According to r2SCAN, Sr2PdAgN (space group P4/mmm, no. 123) has a ⟨V_Bader⟩(Sr) of 19.2 Å³, a ⟨V_Bader⟩(Pd) of 25.6 Å³, a ⟨V_Bader⟩(Ag) of 34.4 Å³ and a ⟨V_Bader⟩(N) of 14.1 Å³.
At the r2SCAN level, Tb2CoGa8 (space group P4/mmm) shows a ⟨V_Bader⟩(Tb) of 16.4 Å³, a ⟨V_Bader⟩(Co) of 14.0 Å³ and a ⟨V_Bader⟩(Ga) of 18.5 Å³.
At the r²SCAN+U level, CaNi2(VO)2(PO4)4 (space group Pmc2_1, no. 26) shows a ⟨V_Bader⟩(Ca) of 12.9 Å³, a ⟨V_Bader⟩(Ni) of 8.8 Å³, a ⟨V_Bader⟩(V) of 6.3 Å³, a ⟨V_Bader⟩(P) of 2.8 Å³ and a ⟨V_Bader⟩(O) of 15.3 Å³.
At the r2SCAN level, ScTi2PtN (space group I4/mcm) shows a ⟨V_Bader⟩(Sc) of 9.8 Å³, a ⟨V_Bader⟩(Ti) of 10.2 Å³, a ⟨V_Bader⟩(Pt) of 29.9 Å³ and a ⟨V_Bader⟩(N) of 12.1 Å³.